First-principles data

Within LMBJ, monoclinic AlN3Sc2 in C2/m, no. 12 is found to have a calculated smallest direct gap of 2.223 eV.